Simulation summary

According to DFT (PBE), a two-dimensional structure of SnPtSe4 (biaxial strain ε∥ = +1.2%) has an electron affinity χ of 4.6 eV. At the rSCAN level, a two-dimensional structure of GaTeCl shows an electron affinity χ of 4.2 eV.